{"formula": "Ga1 Ir2 Ti1", "sg": "I4/mmm, no. 139", "xc": "PBEsol+DMFT", "largest lasting moment of a d shell in the paramagnet [μB]": 0.000, "largest instantaneous moment of a d shell [μB]": 1.504, "mass enhancement of the quasiparticles": 1.041}
{"formula": "B4 Mn1 Ta1", "sg": "P6/mmm, no. 191", "case": "neutral boron vacancy defect, 48-site supercell", "xc": "PBEsol+DMFT", "largest lasting moment of a d shell in the paramagnet [μB]": 2.175, "largest instantaneous moment of a d shell [μB]": 2.737}